Calculated properties

1. AgZn2GaO4 (space group I-42m, #121): r²SCAN lattice thermal conductivity along the most conductive direction at room temperature (BTE, r2SCAN) 3.85 W/m·K
2. A15 Nb3Au: r²SCAN (remark: the magnetic order is undecided) total magnetic moment per atom 0.17 μB/atom
3. TiVO4 (space group I41md, #109): r2SCAN+U, with HSE06's ε∞ highest phonon frequency at Γ with the non-analytical term correction 868 cm-1, greatest of the three principal refractive indices 2.64
4. K2ZnV2O7 (space group P-421m, #113): r2SCAN+rVV10 total magnetic moment per atom 0.00 μB/atom
5. K2ReN3 (space group Cmcm, #63): r2SCAN+rVV10 shear modulus G 18 GPa, modulus of elasticity 46 GPa
6. cubic YOF (space group F-43m, #216), temperature: 300, grain: 20: r²SCAN lattice thermal conductivity along the most conductive direction at room temperature (BTE, r2SCAN) 13.74 W/m·K, r2SCAN-BTE orientationally averaged lattice thermal conductivity at room temperature in the isotopically pure limit 13.74 W/m·K, 4-phonon to total scattering rate ratio for heat-carrying modes (phonon BTE, r2SCAN, 300 K) 5.0 %, phonon mean-free-path at a normalised accumulated thermal conductivity of 0.5 at room temperature (Peierls–Boltzmann equation, r²SCAN) 21.9 nm, lattice thermal conductivity κa at room temperature from r2SCAN BTE calculations 13.74 W/m·K, lattice thermal conductivity along the b axis at room temperature (BTE, r2SCAN) 13.74 W/m·K
7. HfCl2 (space group P63/mmc): HSE06+D3 E_form -1.79 eV per atom
8. Cs4Fe3AuAl3H18 (space group P-1, #2), (010) slab, spin polarisation off: r2SCAN+rVV10 specific surface energy 0.36 J/m^2
9. CsSbTeSe3 (space group P-1): r2SCAN+rVV10 volume 35.0 Å³ per atom
10. KMo3S3 (space group P63/m, #176): r2SCAN, for the best-conducting or the mean polarisation interband onset energy (interband ε₂ = 1, best-conducting or average polarisation) 2.08 eV, lowest plasmon resonance energy (max-conductivity or avg. polarization) 0.84 eV
11. Zn5CrSn5N12 (space group Pc, #7): r²SCAN E_form -0.04 eV per atom
12. Mn4Al3Si5 (space group P4mm, #99): r²SCAN volume 11.8 Å³ per atom